Calculated properties

With DFT-HSE06, we obtain for Sr_Ba in scheelite-type barium molybdate [I4_1/a] (25% Sr) an a of 5.577 Å, a cell parameter along the c axis of 12.62 Å, a mean dopant-site bond length (CN = 8) of 2.694 Å and a relative change in mean atomic volume of -3.037 %.